First-principles data

- PbBr2, sheet: LDA highest zone-centre vibration of the computed cell 148.1 cm⁻¹
- lithium zinc phosphide LiZnP in F-43m, (110) surface plane, d_slab = 6.1 Å: PBE0@PBE electron affinity 2.95 eV